1. Heusler LuCu2In (Fm-3m), (110) surface, 7.0 Å film: GGA-PBE density of states within about 0.2 eV of the Fermi energy 0.615 states/eV per atom
2. RuCoNiSi6(100) surface (Imm2, #44), 3.8 Å slab: LDA density of states within about 0.2 eV of the Fermi energy 0.499 states/eV per atom
3. IrNiGeSi (Pmc21, #26): GGA-PBEsol density of states within about 0.2 eV of the Fermi energy 0.319 states/eV per atom
4. TaNbAsP (Imm2, #44): RPBE density of states within about 0.2 eV of the Fermi energy 0.170 states/eV per atom
5. CoNiAl2 (P4/mmm), (110) surface, 6.1 Å film: LDA density of states within about 0.2 eV of the Fermi energy 0.651 states/eV per atom, maximum spin magnetic moment on a single atom 0.000 μB
6. HfTa2C3(10-10) surface (P-3m1, #164), 8.3 Å slab: WC density of states within about 0.2 eV of the Fermi energy 0.354 states/eV per atom
7. NiCuAl (Cm, #8): r²SCAN density of states within about 0.2 eV of the Fermi energy 0.485 states/eV per atom
8. Ti2NbN3 (Immm), (001) surface, 18.2 Å film: r²SCAN density of states within about 0.2 eV of the Fermi energy 0.407 states/eV per atom
9. TaTe2 (P63/mmc), sheet, 1 layer: PBE+D3(BJ) density of states within about 0.2 eV of the Fermi energy 1.009 states/eV per atom
10. MnP-type PdSi (Pnma), (010) surface, 6.9 Å film: r²SCAN density of states within about 0.2 eV of the Fermi energy 0.391 states/eV per atom
11. TaPtAl2(010) surface (Pmc21, #26), 17.0 Å slab: GGA-PBEsol density of states within about 0.2 eV of the Fermi energy 0.657 states/eV per atom
12. Fe2Co, (010) film, about 8 Å thick ({110} on the underlying cubic axes), with Al for the outermost Fe: r²SCAN density of states within about 0.2 eV of the Fermi energy 0.522 states/eV per atom, spin polarization near the Fermi level -42.95 %, maximum spin magnetic moment on a single atom 2.716 μB
13. tetrataenite (NiFe), (110)-oriented surface, 3.5 Å slab: LDA density of states within about 0.2 eV of the Fermi energy 1.042 states/eV per atom, spin polarization near the Fermi level -59.09 %, maximum spin magnetic moment on a single atom 2.756 μB
14. eta2-AlCu(100) surface, 10.8 Å slab: GGA-PBE density of states within about 0.2 eV of the Fermi energy 0.297 states/eV per atom
15. PtCoOSe(11-20) surface (R3m, #160), 7.9 Å slab: revPBE density of states within about 0.2 eV of the Fermi energy 0.594 states/eV per atom
16. TiCoSi(010) surface (Pnma, #62), 3.7 Å slab: LDA density of states within about 0.2 eV of the Fermi energy 0.876 states/eV per atom
17. Mn3Sn(0001) surface (P63/mmc, #194), 8.5 Å slab: r²SCAN density of states within about 0.2 eV of the Fermi energy 0.909 states/eV per atom, spin polarization near the Fermi level -39.08 %, maximum spin magnetic moment on a single atom 3.518 μB
18. LaCu2Si2(100) surface (I4/mmm, #139), 8.2 Å slab: GGA-PBEsol density of states within about 0.2 eV of the Fermi energy 0.462 states/eV per atom
19. WC-type TaC (P-6m2): GGA-PBE density of states within about 0.2 eV of the Fermi energy 0.806 states/eV per atom, average Fermi velocity 3.749 10⁵ m/s
20. Pt2GeSi(010) surface (Pmc21, #26), 6.0 Å slab: GGA-PBEsol density of states within about 0.2 eV of the Fermi energy 0.573 states/eV per atom